amorphous SiO2/HfO2 with an oxide layer of Nb by r2SCAN (remark: a learned potential made the glass) => Vt shift -0.194 V, Δt (thickness added to the stack) 3.38 Å, energy relative to the crystalline oxide, normalised per cation -0.007 eV
Li₃P(0001) grown on InP(111)B by r2SCAN+rVV10 => ideal work of separation 1.40 J m-2, closest atomic contact across the interface 2.58 Å, interface dipole (ID) -1.74 eV
Fm-3m NdS(100) on P6/mmm LaZn5(10-10) by r2SCAN+rVV10 => ideal work of separation 1.41 J m-2, closest atomic contact across the interface 2.40 Å, Φ(film) − Φ(substrate) -1.81 eV
amorphous Zr₀.₆Si₀.₄O₁.₇₁N₀.₁₉ in contact with GaN by r2SCAN (remark: a learned potential made the glass) => density of the dielectric 3.96 g/cc, optical permittivity of the dielectric 3.60
RhTe(101̄0) grown on ScAl₃N₄(010) [wurtzite (11-20)] by r2SCAN+rVV10 (remark: this method failed a lab check: work of separation) => ideal work of separation 0.874 J m-2
cubic ZrO₂(110) grown on TiPtSn(110) by r2SCAN+rVV10 => ideal work of separation 1.90 J m-2, closest atomic contact across the interface 1.80 Å, interface dipole (ID) -1.84 eV
Cu₂HgSiS₄(010) on a cubic GeTe(111) substrate by r2SCAN+rVV10 with HSE06 band edges => band offset VBM(film) − VBM(substrate) -1.29 eV, band offset CBM(film) − CBM(substrate) 0.0697 eV
ZrW₂(110) grown on Al(110) by r2SCAN+rVV10 => ideal work of separation 4.38 J m-2, closest atomic contact across the interface 2.59 Å, Φ(film) − Φ(substrate) -0.0483 eV
Y2FeC2 (space group C2/m) by r2SCAN => E_f -0.34 eV per atom
ZrS₃(001) on an Al₄CO₄(110) substrate by r2SCAN+rVV10 with HSE06 band edges => band offset VBM(film) − VBM(substrate) -0.0288 eV, band offset CBM(film) − CBM(substrate) -3.27 eV
Ba₂Nb₅O₉(001) grown on cubic CdSe(110) by r2SCAN+rVV10 (remark: this method failed a lab check: work of separation) => ideal work of separation 0.676 J m-2
AlGaAs₂(001) contacted by Al by r2SCAN with HSE06 band edges (remark: this method failed a lab check: a barrier's change between two contacts on one III–V crystal; this method failed a lab check: a barrier's change between two nitrides or other such compounds on Si or Ge) => ΦBn 0.928 eV, ΦBp 0.811 eV